Calculated properties

transition-state theory on ωB97M-V//r2SCAN+rVV10 predicts that the reaction Mo(CO)6 → MoC6O6(NH2)* (in which the surface's Si-N bond parts, with what it took from the surface in brackets) at a full inhibitor layer of benzenethiol (bound by PhSH + NH2* → C6H5S* + NH3; 3.4 per nm²) on non-crystalline Si₃N₄ with 4.3 surface NH₂ and 4.3 surface NH per square nanometer (10 Pa gas pressure, 1.16 nm² cell) (remark: not checked against measurements; its edge-sharing tetrahedra may be unusually reactive; one patch of a glass that a learned potential made; the slab has a lower form; with estimated vibrations) has a common logarithm of the forward reaction rate coefficient (per second, from the adsorbed state) at 250 °C of -18.6.
transition-state theory on HSE06-D3(BJ)//r2SCAN+rVV10 predicts that the reaction O-H* + HfCpCl3 → O-HfCl3* + CpH (HfCpCl3 = trichloro(cyclopentadienyl)hafnium) at a full inhibitor layer of acetic acid (bound by AcOH + OH* → C2H3O2* + H2O; 3.4 per nm²) on amorphous SiO₂ with 4.1×10¹⁴ OH/cm² (10 Pa gas pressure, 1.45 nm² cell) (remark: not checked against measurements; one patch of a glass that a learned potential made; the slab has a lower form; with estimated vibrations) has a common logarithm of the forward reaction rate coefficient (per second, from the adsorbed state) at 250 °C of -12.0.